SG4 gives the (1 1 0) surface plane of Rh2NiGa3 (space group P4/mmm) (8.5 Å film) a work function of 4.70 eV.